Simulation summary

| Crystal | Space group | Theory | Result |
|---|---|---|---|
| gadolinium manganite (GdMnO3) | Pnma, orthorhombic | r²SCAN+U | elastic stiffness C11 204 GPa; elastic stiffness C12 143 GPa; elastic stiffness C13 107 GPa; elastic stiffness C22 294 GPa; elastic stiffness C23 128 GPa; elastic stiffness C33 262 GPa |
| Ni6RuGa | Fmmm | r2SCAN meta-GGA | unscreened plasma frequency 3.93 eV; Fermi velocity v_F (rms) 2.79 ×10⁵ m/s; product of electrical resistivity ρ and carrier mean free path λ 11.2 ×10⁻¹⁶ Ω m²; lowest plasma frequency ω_p 3.52 eV; largest principal plasma frequency 4.21 eV; figure of merit ρλ along the optimal transport axis 9.21 ×10⁻¹⁶ Ω m² |
| LaMg3 | P63/mmc, hexagonal | r2SCAN meta-GGA | interband part of Im ε(ω) at a photon energy of 0.5 eV 82; interband part of Im ε(ω) at a photon energy of 0.75 eV 51; interband part of Im ε(ω) at a photon energy of 1 eV 29; interband part of Im ε(ω) at a photon energy of 1.25 eV 27; interband part of Im ε(ω) at a photon energy of 1.5 eV 24; interband part of Im ε(ω) at a photon energy of 2 eV 21 |
| La3Ni8Ag | R3m, rhombohedral | r2SCAN meta-GGA | mean Bader charge on lanthanum atoms 1.21 e; mean Bader charge on nickel atoms -0.42 e; mean Bader charge on silver atoms -0.27 e |